Within DFT-r2SCAN, the (001) surface of Nb2Ni in P42/mnm is found to have an electron work function of 3.91 eV.